DFT (LDA) run on In₂Ga₂P₃As in #156, (11-20) slab, slab thickness = 10.1 Å (remark: doubtful: it includes the strain energy of another functional's geometry) finished: surface energy = 0.63 J/m2
DFT-HSE06 run on Ca2Ni2Zn in Immm, (100) surface, 8.2 Å film (remark: doubtful: it includes the strain energy of another functional's geometry) finished: surface energy = 0.92 J/m2
DFT-r2SCAN run on BaMgCu₂ in #194, (11-20) slab, slab thickness = 9.0 Å finished: surface energy = 0.69 J/m2
mBEEF run on HfCrRuAl in #216, (110) slab, slab thickness = 6.6 Å (remark: doubtful: it includes the strain energy of another functional's geometry) finished: surface energy = 2.35 J/m2
DFT (LDA) run on MgCdSSe in P3m1, (11-20) surface, 8.3 Å film (remark: doubtful: it includes the strain energy of another functional's geometry) finished: surface energy = 0.55 J/m2
DFT-HSE06 run on AuPd₂InSn₂ in #164, (11-20) slab, slab thickness = 6.8 Å (remark: doubtful: it includes the strain energy of another functional's geometry) finished: surface energy = 0.65 J/m2
vdW-DF-C09 run on AgCuZn₂ in #166, (11-20) slab, slab thickness = 4.1 Å (remark: doubtful: it includes the strain energy of another functional's geometry) finished: surface energy = 1.72 J/m2
r2SCAN+rVV10 run on VCr5 in Cmmm, (010) surface, 6.0 Å film finished: surface energy = 3.98 J/m2
DFT-HSE06 run on Sc₃Hf₂NbN₆ in #12, (010) slab, slab thickness = 9.4 Å (remark: doubtful: it includes the strain energy of another functional's geometry) finished: surface energy = 3.12 J/m2
DFT-PBEsol run on V₄Pt₅Au in #123, (101) slab, slab thickness = 10.7 Å finished: surface energy = 2.64 J/m2
PET-OMat-S (machine-learned potential) run on Sr₃Au₂Ga₄ in #12, (001) slab, slab thickness = 16.9 Å finished: surface energy = 0.36 J/m2
PET-OMAD-S (machine-learned potential) run on Ag₅Se₂S in #44, (100) slab, slab thickness = 4.4 Å (remark: doubtful: the cells may differ in a second way, such as a distortion that only some of them made, so their differences needn't come from the stated change) finished: surface energy = 0.17 J/m2
r2SCAN+D3(BJ)-ATM run on Sr₂MgZn in #225, (110) slab, slab thickness = 11.2 Å finished: surface energy = 0.60 J/m2
DFT (LDA) run on ScPo in #194, (11-20) slab, slab thickness = 6.0 Å finished: surface energy = 0.61 J/m2
DFT-PBEsol run on Bi₃PS₃ in #11, (010) slab, slab thickness = 6.1 Å finished: surface energy = 0.64 J/m2
DFT (LDA) run on HfTeH₂ in #160, (11-20) slab, slab thickness = 5.3 Å (remark: doubtful: it includes the strain energy of another functional's geometry) finished: surface energy = 0.97 J/m2
DFT-r2SCAN run on CaCuSb in P63/mmc, (11-20) surface, 4.4 Å film finished: surface energy = 0.88 J/m2
DFT-PBEsol run on Ti₄Ta₂C₅ in #12, (110) slab, slab thickness = 13.3 Å finished: surface energy = 3.23 J/m2
DFT-PBEsol run on RhNi₄Al₅ in #123, (110) slab, slab thickness = 6.1 Å finished: surface energy = 1.85 J/m2
DFT (LDA) run on PbS in #194, (11-20) slab, slab thickness = 6.1 Å (remark: doubtful: it includes the strain energy of another functional's geometry) finished: surface energy = 0.66 J/m2
DFT-r2SCAN run on Rb₂TiF₅ in #71, (010) slab, slab thickness = 6.3 Å finished: surface energy = 0.47 J/m2
DFT-PBEsol run on MnFeGe in Pnma, (100) surface, 12.8 Å film finished: surface energy = 2.28 J/m2
DFT (LDA) run on CaZn₃Al in #107, (100) slab, slab thickness = 10.4 Å (remark: doubtful: it includes the strain energy of another functional's geometry) finished: surface energy = 1.11 J/m2
PBEsol+D3 run on KLi₂AsBr₆ in #148, (11-20) slab, slab thickness = 6.7 Å (remark: doubtful: it includes the strain energy of another functional's geometry) finished: surface energy = 0.26 J/m2